| Crystal | Space group | Case | Functional | Remark | Result |
|---|---|---|---|---|---|
| gas-phase ligand-exchange reaction Ni(CH₂CHCH₂)₂ + Si₂H₆ → NiH(CH₂CHCH₂) + CH₂CHCH₂SiH₂SiH₃ | - | - | PBE0-D3(BJ)//ωB97X-D3(BJ) | not checked against measurements | molar reaction enthalpy ΔrH at T = 298 K 141.0 kJ/mol |
| two-atom system of uncharged Ga and Mo in free space | - | lowest electronic state found, classical scattering, repulsive part of the potential, vs. center-of-mass energy | scalar-relativistic CCSD(T) | not checked against measurements | transport cross-section σtr at E = 100 eV 4.27 Å²; transport cross-section σtr at E = 300 eV 2.64 Å²; transport cross-section σtr at E = 1000 eV 1.43 Å² |
| reaction Rh(acac)2* → Rh(CH3C(O)CHC(CH2)O)(acac)* + H* on Si-terminated MnP-type RhSi(011) (axes b < a < c) | - | acac: acetylacetonate | optB88-vdW//rev-vdW-DF2 | the same calculation in rev-vdW-DF2 missed its lab check | forward activation barrier from the adsorbed reactant 0.85 eV |
| amorphous In-Ga-Zn-O (In:Ga:Zn = 5:1:6) | - | Zn atom (neighbours O at 1.95, 2.07 and 2.17 Å; H at 1.65 Å; nearest metal Zn at 2.80 Å; 1.65 Å from the defect) at an O vacancy holding one H (charge 0; as H on metal; the missing O was bonded to 1 In and 3 Zn; nearest metals Zn at 1.9 Å, Zn at 2.0 Å, In at 2.2 Å, Zn at 2.2 Å and Zn at 3.1 Å) | DFT (r2SCAN) | a learned potential made the glass; it may ionize in a larger cell; this form is never the stable one in HSE06 | s-channel spin population in the atom's projector augmented-wave sphere 0.023 electrons; p contribution to the atom's net spin in its projector augmented-wave (PAW) sphere 0.034 electrons; d contribution to the atomic spin moment inside the PAW sphere 0.006 electrons |
| gas-phase reaction GeMe3(NHtBu) → GeMe3 + NHtBu | - | - | CCSD(T)//PBE0-D3(BJ) | not checked against measurements | bond dissociation enthalpy at 298 K 350.3 kJ/mol |
| amorphous In-Ga-Zn-O (In:Ga:Zn = 1:4:1) | - | In atom (with a share of the trapped electrons; neighbours O at 2.09, 2.14, 2.24, 2.31 and 2.59 Å; nearest metal In at 2.82 Å; 3.92 Å from the defect) at interstitial H (charge -1; as a hydroxyl; nearest metals Ga at 2.4 Å, Ga at 2.5 Å, In at 2.6 Å, Ga at 2.7 Å and In at 2.9 Å) | LAK ΔSCF on r²SCAN geometries | not checked against measurements; a learned potential made the glass; metals trap two of the electrons, and in HSE06 such forms are almost never as stable as charge +1; includes a lasting rearrangement of the glass; without the cell's charged background, about 0.2 eV higher per unit of positive charge | In 3d core-level binding energy shift relative to the In average in the defect-free film -0.43 eV |
| two-atom system of uncharged B and Cr in free space | - | lowest electronic state identified | scalar-relativistic r²SCAN | - | HOMO eigenvalue at an interatomic distance of 0.35 Å -3.49 eV; HOMO eigenvalue at an interatomic distance of 0.4 Å -2.48 eV; HOMO eigenvalue at an interatomic distance of 0.45 Å -1.75 eV; HOMO eigenvalue at an interatomic distance of 0.5 Å -1.30 eV; HOMO eigenvalue at an interatomic distance of 0.6 Å -2.92 eV; HOMO eigenvalue at an interatomic distance of 0.7 Å -3.09 eV |
| slab model of the tetragonal HfO₂ (100) surface (P42/nmc, free-standing, 8 cation layers) | - | reference cell for hkl: 3.6 × 3.6 × 5.2 Å, adsorbate loading per face: 1 HF per 37 Å² | PBEsol on r²SCAN+rVV10 geometries | not checked against measurements; it may have no barrier to the lower form; sensitive to the arrangement of H; only metastable | size of the vacuum-level shift from one face to the other 0.01 eV |
| an isolated pair of neutral C and Sr atoms | - | lowest electronic state found, head-on collision, by centre-of-mass energy | scalar-relativistic CCSD(T) | not checked against measurements | distance of closest approach at 1 eV 1.749 angstrom; distance of closest approach at 3 eV 1.550 angstrom; distance of closest approach at 10 eV 1.299 angstrom; distance of closest approach at 30 eV 1.067 angstrom; distance of closest approach at 100 eV 0.827 angstrom; distance of closest approach at 300 eV 0.602 angstrom |
| CH₃CCH* on Al/Ir-terminated IrAl(110) | - | - | rev-vdW-DF2 | - | shortest C-Ir distance (adsorbate C, surface Ir) 2.11 angstrom; shortest C-Al distance (adsorbate C, surface Al) 2.26 angstrom; C–H bond distance in the adsorbate 1.10 angstrom; longest carbon-carbon bond length in the adsorbate 1.51 angstrom |
| Cu-Al compound CuAl | C2/m | (310) slab, outer planes as cut: Cu/Al2/Al/Cu at depths of 0.0/0.4/0.5/0.9 Å, axes: 12.1 × 4.1 × 6.9 Å | optB88-vdW//rev-vdW-DF2 | not checked against measurements | surface energy γ (at mid-range chemical potentials) 1.43 J m-2 |
| substitutional Mn on the Ti site at the 180° domain wall lying in the (100) plane of tetragonal BaTiO₃ | - | a and b constrained to SrTiO₃ substrate values, total defect charge q = 0, defect at x, y, z = (0.5, 0.5, 0.5) in the non-polar parent phase cell, one per 65 Å² of wall area | r²SCAN+rVV10 | not checked against measurements | binding energy between defect and domain wall, Eb > 0 for attraction 0.010 eV; magnitude of ΔE between the domains on either side of the wall 0.000 eV |
| gaseous W(OMe)2 | - | name: dimethoxotungsten | binary-encounter-Bethe (BEB) theory on Hartree-Fock orbitals with an ωB97M-V threshold | not checked against measurements; Hartree-Fock's electronic state may differ from DFT's; a ground state's spin is unsure | electron-impact ionisation rate coefficient for Maxwellian electrons at kT = 2 eV 1.1e-15 m³/s; electron-impact ionisation rate coefficient for Maxwellian electrons at kT = 3 eV 5.3e-15 m³/s; electron-impact ionisation rate coefficient for Maxwellian electrons at kT = 5 eV 2.5e-14 m³/s; electron-impact ionisation rate coefficient for Maxwellian electrons at kT = 10 eV 1.1e-13 m³/s |
| intermediate of the gas-phase ligand exchange Pt(CH3)2(cod) + Si2H6 → PtH(CH3)(cod) + CH3SiH2SiH3 | - | singlet, whose only reacting bonds are the old Pt-C and the new Pt-H; cod: 1,5-cyclooctadiene | ωB97M-V//ωB97X-D3(BJ) | not checked against measurements | enthalpy relative to the separated reactants at 298 K -4.2 kJ/mol |
| InGaZnO₄ (indium gallium zinc oxide) | P2/m | lithium replacing zinc complexed with fluorine replacing oxygen, Ga and Zn ordered in rows, charge +2, spin 1, on the O site with 3 In and 1 Zn at a mean 2.12 Å, about C1 symmetry, nucleus: Ga with 5 O at 1.85 to 2.09 Å, 1.97 Å from the atom with the most spin, mean of 2 alike | r²SCAN on HSE06 geometries | the isotropic part lacks core polarization; in a test radical the isotropic part was over 25% off the all-electron value | isotropic hyperfine parameter a(⁶⁹Ga) -31.2 MHz; b(⁶⁹Ga) (axial hf term, A∥ = a + 2b) 0.44 MHz |
| HfF₄ (100) | - | reaction Hf* + F* + CH3OH(g) → Hf(OCH3)* + HF(g) at a top Hf atom (originally bonded to 6 F), lateral cell area of 1.52 nm² | ωB97M-V//r²SCAN+rVV10 | not checked against measurements | reaction energy of the ligand's uptake -0.07 eV |
| c-BN | - | carbon replacing nitrogen, global-minimum configuration found for each charge state | hybrid DFT (HSE06) | not checked against measurements | charge-state transition level (1+/0) referenced to the VBM 0.27 eV; linear pressure coefficient of ε(+1/0) − E_VBM -7 meV/GPa; pressure coefficient of the (+1/0) transition level relative to the conduction band, as depth below the CBM 10 meV/GPa |
| gas-phase DEA reaction CrS₂ + e⁻ → CrS + S⁻ | - | - | ωB97M-V//ωB97X-D3(BJ) | not checked against measurements; unsure, as CCSD(T) disagrees; spin-contaminated | reaction threshold energy from thermochemistry at 0 K 0.93 eV |
| aqueous cleavage of the Si-N bond of Si(NH2)2-NH in the ring Si(NH2)2NH(SiH2NH)2 (a cluster model of silicon nitride) by F⁻ | - | 3 additional explicit water molecules, 1 M etchant, associative mechanism | r²SCAN-D4/SMD//B3LYP-D4 | this method missed its lab check | ΔG of the product complex vs. separated reactants (25 °C) -9.7 kJ/mol |
| clean (100) surface of silicon with p(2×2) ordering of buckled dimers | - | surface Si atom (bonded to 3 Si, and to N of the adsorbate; 0.4 Å below the adsorbate-free surface's top heavy atom; one of 2 alike) beside intact adsorbed Ti(NMe2)4, surface coverage 0.85 nm⁻² | r²SCAN ΔSCF on r²SCAN+rVV10 geometries | its lab check passed, but had no case like this; partly dissociated, with a bond stretched by over 18% | Si 2p3/2 binding energy (referenced to the vacuum level of the adsorbate-free surface, calibrated to one measured line) 104.69 eV; Si 2p3/2 binding energy shift relative to the substrate peak 0.45 eV; initial-state contribution to the substrate-referenced silicon 2p3/2 binding-energy shift 0.32 eV; relaxation contribution to the Si 2p3/2 chemical shift with respect to the substrate peak 0.13 eV |
| Ge-Ge bond-breaking attack of HF₂⁻(aq) on the Ge(GeH₃)₂F-GeH₃ cluster model of germanium | - | 3 additional explicit water molecules, 1 M etchant, associative mechanism | ωB97M-V/SMD//B3LYP-D4 | this method missed its lab check | ΔEel(separated reactants → reactant complex) -37.7 kJ/mol; first-intermediate (adduct) electronic energy relative to the free reactants -31.9 kJ/mol; electronic energy of the second transition state relative to the separated reactants (Ge-F forms, Ge-Ge breaks and H transfer) 69.7 kJ/mol; ΔE_elec of INT2 (bond broken, new group on the center) vs. separated reactants 65.8 kJ/mol; ΔE(TS3, H transfer) relative to isolated reactants 76.4 kJ/mol; electronic energy of the exit-channel complex relative to the separated-reactant asymptote -48.3 kJ/mol |
| (1̄11) face of bare monoclinic ZrO₂ | - | ordered monolayer of the carboxylic acid C7H6O2 (R-COOH → RCOO* + H*, R = phenyl, H* on a surface anion), grafting density 2.25 molecules/nm², 1 per simulation cell | r²SCAN+rVV10 on rev-vdW-DF2 geometries | this kind of calculation missed its lab check; such changes were mostly too negative | coating-induced vacuum level shift without band bending -0.90 eV |
| wurtzite-type Al₀.₇₅Sc₀.₂₅N containing Ge at 6.25% of cation sites and charge-balancing cation vacancies at 2.08% of cation sites | - | zero stress, one Al₃₂Sc₁₂Ge₃N₄₈ special quasirandom structure (SQS) | r²SCAN+rVV10 | - | static dielectric constant in the c-plane, strain-clamped 9.32; low-frequency dielectric constant for E ∥ c, clamped cell 12.23 |
| bare Cu(111) | - | reaction MoO2Cl2 → MoO2Cl* + Cl* at a full inhibitor layer of pyridine (bound by pyridine → C5H4N* + ½ H2; 4.7 per nm²), 1.48 nm² cell | optB88-vdW//r²SCAN+rVV10 | not checked against measurements; the inhibitors move aside, over an unknown barrier | transition-state energy relative to the separated reactants 0.63 eV; ΔETS = ETS(with inhibitor) − ETS(without inhibitor), best site on each surface 1.43 eV; reaction energy with the products still adsorbed, referenced to the separated reactants -0.46 eV |
| gas-phase ligand exchange Ir(C2H4)2Cp + AlCl3 → Ir(C2H4)2Cl + AlCpCl2 | - | - | r²SCAN-D4//ωB97X-D3(BJ) | not checked against measurements; a lower saddle may exist | TS enthalpy at 298 K relative to separated reactants (singlet pathway, step 1 of 2) 2.0 kJ/mol |
| the reaction CH2CH2I* → C2H4* + I* on Rh(111) | - | - | harmonic transition-state theory on r²SCAN+rVV10//rev-vdW-DF2 | the same calculation in rev-vdW-DF2 missed its lab check on barriers; no saddle, as the path falls straight to the products; the slab's lower magnetic state isn't used; a reactant or product has no intact minimum | log10 kb (s⁻¹ per site, unit coverages) at 300 °C -2.0 |
| Ga-Zn-O in the amorphous phase (Ga:Zn at. ratio 2:1) | - | Zn atom (bonded to 4 O; 3.00 Å from the defect) at an O vacancy holding one H (charge -1; as H on metal; the missing O was bonded to 3 Ga; nearest metals Ga at 1.8 Å, Ga at 2.4 Å, Ga at 2.5 Å, Ga at 2.6 Å and Zn at 3.0 Å) | HSE06 on r²SCAN geometries | such values missed their lab check; a learned potential made the glass; metals trap two of the electrons, and in HSE06 such forms are almost never as stable as charge +1 | C_Q(⁶⁷Zn) -17.1 MHz |
| breaking of the silicon-silicon bond in SiH(SiH₃)F-SiH₃ (a molecular model of silicon) by the OH⁻ ion in water | - | 3 additional explicit water molecules, 1 M etchant, associative mechanism | PBE0-D3(BJ)/SMD//B3LYP-D4 | this method missed its lab check; in ωB97M-V/SMD it lies below a neighboring minimum, so is no barrier from that side | first transition-state Gibbs energy referenced to infinitely separated reactants (silicon–oxygen bond formation and 2 hydrogen transfers, 25 °C) 32.2 kJ/mol; free energy of the third activated complex (H transfer) relative to the sum of the individual reactant free energies at 25 °C -2.9 kJ/mol |
| MoH2(cyclo[CCHCHCHCH])Cp adsorbed on Mo/N-terminated β-Mo2N(001) | - | - | rev-vdW-DF2 | this method missed its lab check | reaction energy of formation from solid molybdenum, gaseous CH₄ and gaseous H₂ 8.12 eV |
| bixbyite In2O3 | Ia-3 | Mg on In's site, C2-symmetric In site, charge +1, no free-carrier scattering | HSE06 (partly with r²SCAN force constants) + T-matrix and Boltzmann transport | the same calculation in r2SCAN missed its lab check on dopants that give free carriers; the defect's scattering is probably a little low | lattice thermal conductivity at 300 K for a defect concentration of 1 × 10¹⁷ cm⁻³ 12.8 W/(m·K); lattice component of the thermal conductivity at 300 K with 1 × 10¹⁸ defects per cm³ 12.7 W/(m·K); lattice heat conductivity for 1 × 10¹⁹ defects per cubic centimeter at 300 K 12.5 W/(m·K); κL at 300 K with 1 × 10²⁰ defects/cm³ 11.2 W/(m·K); lattice thermal conductivity (LTC) with 1 × 10^21 defects/cm^3 at T = 300 K 7.10 W/(m·K) |
| amorphous SiN:H network in which H makes up 20% of the atoms (Si₄₄N₆₂H₂₆ cell) | - | one triplet O2 molecule, passing through the bottleneck of one cell (ring of 8 Si and 8 N), centred 1.37 Å from the nearest atom of the undeformed glass, tightest contact O to H at 1.90 Å | r²SCAN+rVV10 | the glass is a bond-switching model; the search can miss sites where the gas takes an electron or reacts; for the intact gas, which may also react with the glass | hop length d over the migration barrier 4.9 angstrom; net displacement of the most displaced host atom in the barrier-crossing event 0.4 angstrom; barrier height of that single hop above the higher of its two minima, at coarser numerical settings 0.96 eV; energy barrier for that single jump from its lower-energy side at coarser settings 1.59 eV |
| β-Si3N4(0001) with 6.0 NH2 and 6.0 NH per nm² | - | Al atom (in C2H6Al; bonded to 2 C, and to 3 N of the surface) of the adsorbed product of the step N-H* + AlMe3 → N-AlMe2* + CH4, coverage 0.67 per nm² | HSE06 ΔSCF on r²SCAN+rVV10 geometries | its lab check passed, but had no case like this; its calibration, in a metal, may not carry over; the product may have lower forms | Al 2p3/2 binding energy (referenced to the vacuum level of the adsorbate-free surface, calibrated to one measured line) 76.62 eV |